Co3Ge2Hf3Si (P-6)
functional: MACE-MPA-0 (machine-learned potential)
remark: without LO-TO splitting
ω_max(Γ): 375 cm⁻¹